Computed values

orthorhombic CsFePO4·6H2O in Imm2, no. 44; r²SCAN+U; electrons per atom (filled shells, Cs 5p): 6.0; band centre from the valence band top (filled shells, Cs 5p): -8.44 eV; electrons per atom (filled shells, Fe 3d): 6.2; band centre from the valence band top (filled shells, Fe 3d): -3.19 eV; electrons per atom (filled shells, H 1s): 0.4; band centre from the valence band top (filled shells, H 1s): -8.98 eV
orthorhombic VC10N2H8F3 in I222, no. 23; r²SCAN+rVV10; electrons per atom (filled shells, N 2p): 3.1; band centre from the valence band top (filled shells, N 2p): -5.52 eV; electrons per atom (filled shells, H 1s): 0.6; band centre from the valence band top (filled shells, H 1s): -7.08 eV; electrons per atom (filled shells, V 3d): 3.0; band centre from the valence band top (filled shells, V 3d): -2.49 eV
triclinic KZn2HP2O8 in P-1, no. 2; r2SCAN; electrons per atom (filled shells, P 3p): 1.1; band centre from the valence band top (filled shells, P 3p): -5.02 eV; electrons per atom (filled shells, O 2p): 5.2; band centre from the valence band top (filled shells, O 2p): -2.87 eV
monoclinic Zn2PdBa2 in C2/m, no. 12; r2SCAN; electrons per atom (filled shells, Ba 5p): 6.0; band centre from the Fermi level (filled shells, Ba 5p): -14.13 eV; electrons per atom (filled shells, Pd 4d): 9.7; band centre from the Fermi level (filled shells, Pd 4d): -2.89 eV; electrons per atom (filled shells, Zn 3d): 10; band centre from the Fermi level (filled shells, Zn 3d): -7.43 eV
rhombohedral CsUO11N3 in R-3c, no. 167; r2SCAN; electrons per atom (filled shells, Cs 5p): 6.0; band centre from the valence band top (filled shells, Cs 5p): -4.82 eV; electrons per atom (filled shells, U 6d): 1.7; band centre from the valence band top (filled shells, U 6d): -3.07 eV; electrons per atom (filled shells, U 5f): 2.6; band centre from the valence band top (filled shells, U 5f): -1.14 eV
monoclinic C14H12CdN4O5S2 in C2/c, no. 15; r²SCAN+rVV10; electrons per atom (filled shells, N 2p): 3.6; band centre from the valence band top (filled shells, N 2p): -3.70 eV; electrons per atom (filled shells, H 1s): 0.6; band centre from the valence band top (filled shells, H 1s): -6.60 eV; electrons per atom (filled shells, S 3p): 4.4; band centre from the valence band top (filled shells, S 3p): -1.76 eV
triclinic C6H12O2N2 in P-1, no. 2; r²SCAN+rVV10; electrons per atom (filled shells, N 2p): 4.2; band centre from the valence band top (filled shells, N 2p): -4.72 eV
tetragonal Mn3VTa2 in P4/mmm, no. 123; r2SCAN; electrons per atom (filled shells, Ta 5d): 4.0; band centre from the Fermi level (filled shells, Ta 5d): -2.91 eV; electrons per atom (filled shells, V 3d): 3.9; band centre from the Fermi level (filled shells, V 3d): -2.21 eV; electrons per atom (filled shells, Mn 3d): 6.0; band centre from the Fermi level (filled shells, Mn 3d): -1.94 eV
rhombohedral CuPd4SrSb2 in R-3m, no. 166; r2SCAN; electrons per atom (filled shells, Pd 4d): 9.5; band centre from the Fermi level (filled shells, Pd 4d): -3.12 eV; electrons per atom (filled shells, Cu 3d): 9.8; band centre from the Fermi level (filled shells, Cu 3d): -2.25 eV; electrons per atom (filled shells, Sb 5s): 1.6; band centre from the Fermi level (filled shells, Sb 5s): -10.05 eV
Ba6Bi6O17 in Immm; r2SCAN; electrons per atom (filled shells, Ba 5p): 5.9; band centre from the Fermi level (filled shells, Ba 5p): -13.05 eV; electrons per atom (filled shells, Bi 6s): 1.4; band centre from the Fermi level (filled shells, Bi 6s): -9.15 eV; electrons per atom (filled shells, Bi 6p): 1.3; band centre from the Fermi level (filled shells, Bi 6p): -5.09 eV
tetragonal Pt2RhTi5 in P-4m2, no. 115; r2SCAN; electrons per atom (filled shells, Ti 3d): 2.9; band centre from the Fermi level (filled shells, Ti 3d): -1.72 eV; electrons per atom (filled shells, Rh 4d): 8.3; band centre from the Fermi level (filled shells, Rh 4d): -2.94 eV; electrons per atom (filled shells, Pt 5d): 8.8; band centre from the Fermi level (filled shells, Pt 5d): -4.27 eV
β-CoCsO2; r²SCAN+U; electrons per atom (filled shells, Cs 5p): 5.9; band centre from the valence band top (filled shells, Cs 5p): -7.70 eV; electrons per atom (filled shells, Co 3d): 6.9; band centre from the valence band top (filled shells, Co 3d): -4.18 eV; electrons per atom (filled shells, O 2p): 5.2; band centre from the valence band top (filled shells, O 2p): -2.50 eV
orthorhombic Ag5SeO4F2 in Amm2, no. 38; r2SCAN; electrons per atom (filled shells, Ag 4d): 9.9; band centre from the Fermi level (filled shells, Ag 4d): -3.43 eV; electrons per atom (filled shells, Se 4p): 1.5; band centre from the Fermi level (filled shells, Se 4p): -8.77 eV; electrons per atom (filled shells, O 2p): 4.7; band centre from the Fermi level (filled shells, O 2p): -5.75 eV
monoclinic ordered TiRhSb0.5As0.5 in Pm, no. 6; r2SCAN; electrons per atom (filled shells, Ti 3d): 2.8; band centre from the valence band top (filled shells, Ti 3d): -1.83 eV; electrons per atom (filled shells, Rh 4d): 8.4; band centre from the valence band top (filled shells, Rh 4d): -3.07 eV; electrons per atom (filled shells, Sb 5s): 1.5; band centre from the valence band top (filled shells, Sb 5s): -10.18 eV
tetragonal PtPd3Ba2As4 in P-4m2, no. 115; r2SCAN; electrons per atom (filled shells, As 4s): 1.7; band centre from the Fermi level (filled shells, As 4s): -11.13 eV; electrons per atom (filled shells, As 4p): 3.8; band centre from the Fermi level (filled shells, As 4p): -3.46 eV
K2AgVS4 in Fddd; r²SCAN+rVV10; electrons per atom (filled shells, K 3p): 6.0; band centre from the valence band top (filled shells, K 3p): -13.28 eV; electrons per atom (filled shells, Ag 4d): 9.7; band centre from the valence band top (filled shells, Ag 4d): -3.77 eV; electrons per atom (filled shells, V 3d): 3.8; band centre from the valence band top (filled shells, V 3d): -2.62 eV
CaSnV2O8 in C2/m; r2SCAN; electrons per atom (filled shells, Sn 5s): 0.6; band centre from the valence band top (filled shells, Sn 5s): -6.38 eV; electrons per atom (filled shells, Sn 5p): 0.8; band centre from the valence band top (filled shells, Sn 5p): -4.08 eV; electrons per atom (filled shells, V 3d): 2.9; band centre from the valence band top (filled shells, V 3d): -2.93 eV
Na8PbO6 in R-3; r2SCAN; electrons per atom (filled shells, Pb 6s): 1.2; band centre from the valence band top (filled shells, Pb 6s): -6.29 eV; electrons per atom (filled shells, Pb 6p): 1.0; band centre from the valence band top (filled shells, Pb 6p): -2.22 eV; electrons per atom (filled shells, O 2p): 5.2; band centre from the valence band top (filled shells, O 2p): -0.78 eV
orthorhombic InAgZr4 in Cmmm, no. 65; r2SCAN; electrons per atom (filled shells, Zr 4d): 3.1; band centre from the Fermi level (filled shells, Zr 4d): -1.39 eV; electrons per atom (filled shells, Ag 4d): 9.7; band centre from the Fermi level (filled shells, Ag 4d): -5.11 eV; electrons per atom (filled shells, In 5s): 1.2; band centre from the Fermi level (filled shells, In 5s): -6.03 eV
monoclinic AuHF6 in C2, no. 5; r²SCAN+rVV10; electrons per atom (filled shells, Au 5d): 7.9; band centre from the valence band top (filled shells, Au 5d): -5.28 eV; electrons per atom (filled shells, H 1s): 0.3; band centre from the valence band top (filled shells, H 1s): -7.48 eV; electrons per atom (filled shells, F 2p): 5.5; band centre from the valence band top (filled shells, F 2p): -2.61 eV
tetragonal Ga3ZnNi4Y2 in P-4m2, no. 115; r2SCAN; electrons per atom (filled shells, Y 4d): 2.1; band centre from the Fermi level (filled shells, Y 4d): -2.56 eV; electrons per atom (filled shells, Ni 3d): 8.9; band centre from the Fermi level (filled shells, Ni 3d): -1.95 eV; electrons per atom (filled shells, Zn 3d): 9.9; band centre from the Fermi level (filled shells, Zn 3d): -7.35 eV
tetragonal Rh5ScCa2Si2 in P4/mbm, no. 127; r2SCAN; electrons per atom (filled shells, Sc 3d): 1.7; band centre from the Fermi level (filled shells, Sc 3d): -2.08 eV; electrons per atom (filled shells, Rh 4d): 8.6; band centre from the Fermi level (filled shells, Rh 4d): -2.63 eV; electrons per atom (filled shells, Si 3p): 2.8; band centre from the Fermi level (filled shells, Si 3p): -4.20 eV
rhombohedral Pd3Mg3Sc in R3m, no. 160; r2SCAN; electrons per atom (filled shells, Sc 3d): 1.8; band centre from the Fermi level (filled shells, Sc 3d): -2.59 eV; electrons per atom (filled shells, Pd 4d): 9.5; band centre from the Fermi level (filled shells, Pd 4d): -3.62 eV
monoclinic ordered BaTe0.2S0.8 in C2/m, no. 12; r²SCAN+rVV10; electrons per atom (filled shells, Ba 5p): 6.0; band centre from the valence band top (filled shells, Ba 5p): -12.15 eV; electrons per atom (filled shells, Te 5s): 1.8; band centre from the valence band top (filled shells, Te 5s): -9.07 eV; electrons per atom (filled shells, Te 5p): 5.4; band centre from the valence band top (filled shells, Te 5p): -0.78 eV